Computed values

Within r2SCAN, with independent particles, RuCaO4 (Pbcn, #60) (gap: own, wavelength: 248, period: 100, width: 30, height: 150) is found to have an optical constant n of the film at a wavelength of 248 nm of 2.15 and a k (film, λ = 248 nm) of 0.91.

Rb2W2O7 (P21/c) was studied in r2SCANh, where its theoretical bandgap equals 3.8 eV.

dinickel boride (I4/mcm, #140) was studied in r2SCAN, where its current spin polarization (I_maj − I_min)/(I_maj + I_min) equals 0.00 %, its ωp,min over all directions equals 4.69 eV, its maximum plasma frequency over all directions equals 5.79 eV, its ρλ product equals 7.8 10⁻¹⁶ Ω m², its resistivity–mean free path product along the most favorable axis equals 5.8 10⁻¹⁶ Ω m² and its ρλ along the worst axis equals 9.3 10⁻¹⁶ Ω m².

TaCu3Te3S (R3m, #160) (gap: own, wavelength: 589, thickness: 500) was studied in r2SCAN with independent particles and HSEsol's gap, at 589 nm, where its sub-direct-gap refractive index n(589 nm) equals 3.298 and its birefringence at 589 nm (if below the direct band gap) equals 0.195.

The (0001) surface of BiGaTeO6 (P312) was studied in PBEsol (remark: may be polar), where its surface formation energy equals 1.9 J/m².

an Al3Pd2Y(30-31) slab (P6/mmm, #191) was studied in r2SCAN, where its surface formation energy equals 1.6 J/m².

Within a thermal average over PBEsol's bands (fitted to HSE06's, with spin-orbit coupling), Ag2SiSe3 (Cc, #9) is found to have a conductivity effective mass of electrons of 0.23 m_0.

CuNbZr (P4/nmm, #129) was studied in r2SCAN, where its median-to-maximum ratio of the plasma frequencies along the three principal axes equals 1, its solar-weighted absorptance of a planar surface equals 40 %, its visible light transmission (VLT) at 200 nm film thickness equals 0.00 %, its plasmonic figure of merit −ε′/ε″ at 555 nm equals 0.00, its reflectance R at λ = 555 nm equals 55 % and its variation of reflectance R with polarisation at 555 nm equals 3 points.

Within HSE06, HAsO3 (P21/c) is found to have a theoretical bandgap of 5.5 eV.

Within HSE06, MoW7Se16 (P-6m2, #187) is found to have a theoretical bandgap of 1.5 eV.

Within r2SCAN+rVV10, Mg2HgCdS4 (I-42m) is found to have an atomic volume of 24 Å3/atom.

Ag2Pd5Th (I4/mmm, #139) was studied in r2SCAN+rVV10, where its compression modulus equals 150 GPa.

Within r2SCAN, Ni3Ti2P3 (Pnma, #62) is found to have a density of 5.96 g/cc, an energy relative to competing phases of -1 meV per atom, an energy of cohesion of 5.17 eV per atom and a DOS at the Fermi level of 0.52 per eV per atom.

a thorium orthosilicate(011) slab (P21/c, #14) was studied in r2SCAN, where its surface formation energy equals 0.8 J/m².

a CdMg2O3(001) slab (Immm, #71) was studied in r2SCAN+rVV10, where its IP equals 5.0 eV.

Within HSE06, CrNaF4 (P21/c, #14) is found to have a phonon MFP at 50% of cumulative κL at room temperature from the HSE06 Boltzmann transport equation of 3.3 nm, a relative contribution of four-phonon processes to the scattering of heat-carrying modes at room temperature, from the Boltzmann transport equation with HSE06 of 19.8 % and a κL enhancement of the isotopically pure crystal over natural abundance at room temperature in HSE06 of 0.09 %.

Within r2SCAN, InCdPSe (R3m, #160) is found to have an E_form of -0.6 eV per atom.

Within r2SCAN+rVV10, Sc2GeO5 (C2/c, #15) is found to have a compression modulus of 128 GPa.

lanthanum tritelluride (Cmcm, #63) was studied in r2SCAN, from the optical spectrum, where its Drude plasma energy ħω_p equals 5.73 eV.

Within phonons alone in r2SCAN, at 300 K, Zr3BN (Cmcm) is found to have an electron mean free path λ at room temperature (r2SCAN, with any SOC correction) of 3.3 nm and a resistivity due to electron-phonon scattering at room temperature of 59.66 micro-ohm cm.

Within G0W0@r2SCAN, GaTa (P4/mmm, #123) is found to have a G0W0 quasiparticle lifetime of electrons 2 eV above the Fermi level of 7.4 fs, an electron λ_inel (2 eV, G₀W₀) of 4.6 nm, an electron λ_inel (5 eV, G₀W₀) of 1.4 nm, a G0W0 hole lifetime at 2 eV of 9.3 fs and a G0W0 hole inelastic mean free path at 2 eV of 4.9 nm.

Within r2SCAN+rVV10, ZrCaAs2 (R-3m, #166) is found to have a shear modulus μ of 53 GPa and a Young's modulus E of 130 GPa.

Within r2SCAN, BeGeAs2 (I-42d) is found to have a density of 4.86 g/cc, an energy relative to competing phases of -66 meV per atom and an energy of cohesion of 3.60 eV per atom.

HgTeSe2 (P21, #4) was studied in HSE06+D3, where its magnetic moment equals 0.0 μB per atom.